Computed values

dolomite-type C2MgO6Sr; r2SCAN; crystal density 3.36 g cm⁻³; energy above the lowest-energy combination of other phases 10 meV per atom; cohesive energy E_c 5.91 eV/atom
Ba3PbHf2O9 [P-3m1]; r2SCANh; calculated lowest direct bandgap 4.67 eV; calculated SOC-corrected band gap 4.46 eV; crystal density 8.37 g cm⁻³; energy above the lowest-energy combination of other phases 0 meV per atom
Mn3S4 [C2/m]; r2SCAN; crystal density 3.85 g cm⁻³; energy above the lowest-energy combination of other phases 34 meV per atom; cohesive energy E_c 4.01 eV/atom; density of states at the Fermi level 0.40 per eV per atom
F6HfHg [P42/mcm]; HSE06; calculated energy gap 5.41 eV
Ba4CrCu3O8 [P42/mmc]; a study of an altermagnet's splitting in HSE06 (with r2SCAN+U's k-mesh correction) (remark: from a coarse k-mesh); HSE06-calculated average altermagnetic (AM) splitting of opposite-spin bands 0.026 eV
BaCoH6Rb [F-43m]; r2SCAN; atomic volume 14.0 Å^3/atom
Ca2LaO6Ru [P21]; r2SCAN; maximum altermagnetic splitting ΔE_max 0.12 eV; mean altermagnetic spin-splitting energy ⟨ΔE⟩ 0.021 eV; energy by which the lowest altermagnetic ordering is favored over its best non-AM competitor 0.4 meV per magnetic atom
CsFeO4Ti [Cm]; r2SCAN+U; formation energy from the elements -2.44 eV/atom
Ba(OH)2·H2O [Pm]; HSE06; calculated energy gap 6.12 eV
B4Ir4Tm [P42/n]; PBE; formation energy from the elements -0.54 eV/atom
Ag2FeSe4Sn [I-42m]; r2SCAN; atomic volume 26.3 Å^3/atom
O10Rb2U3 [I4/mmm]; r2SCAN+U; formation energy from the elements -2.90 eV/atom
Sc2Ni2SnTe [P-4m2]; PBE; crystal density 6.49 g cm⁻³; energy above the lowest-energy combination of other phases 44 meV per atom; cohesive energy E_c 4.65 eV/atom; density of states at the Fermi level 0.22 per eV per atom
AuLiO2 [I4122]; PBE; atomic volume 12.2 Å^3/atom
K2Ni3S4 [Fddd]; r2SCAN; formation energy from the elements -0.87 eV/atom
Ga4LiNiRh [P4/mmm]; r2SCAN; formation energy from the elements -0.49 eV/atom
Mn2O4V [Imma]; r2SCAN+U; crystal density 4.69 g cm⁻³; energy above the lowest-energy combination of other phases 11 meV per atom
Cl2HLi [Pnnm]; optB86b-vdW; formation energy from the elements -1.30 eV/atom
Fe2TiO5 [Cmcm], compare: mixture; LDA; calculated LDA band gap 0.23 eV [measured: band gap 2.3 eV (pseudobrookite)]
BeF5Li3 [Pmn21]; TASK; calculated smallest vertical gap minus fundamental gap at the TASK level 0.02 eV
Ho2Ir7 [R-3m]; PBE; formation energy from the elements -0.49 eV/atom
S4ThU3 [Pm-3m]; r2SCAN; crystal density 9.88 g cm⁻³; energy above the lowest-energy combination of other phases 14 meV per atom; cohesive energy E_c 6.09 eV/atom; density of states at the Fermi level 0.71 per eV per atom
Ca2N2Pt [I4/mmm]; r2SCAN; calculated energy gap 0.09 eV
Cs4S3TeZn2 [Cm]; HSE06; calculated energy gap 3.42 eV